First-principles data

Compound	Symmetry	expt.	Method	Result
lutetium fluoride	No. 164	LuF3 (orthorhombic, Pnma): density 8.3 g/cm³ (298 K)	PBEsol	ρ_calc 7.298 g/cm3
Ge5 Si7	No. 8	-	PBEsol	ρ_calc 3.676 g/cm3; mean distance to the closest neighbouring atom 2.373 Å; lattice constant a 20.28 Å; length of lattice vector b 3.912 Å; c-axis lattice parameter 6.759 Å; lattice angle β of the conventional cell 109.4 degrees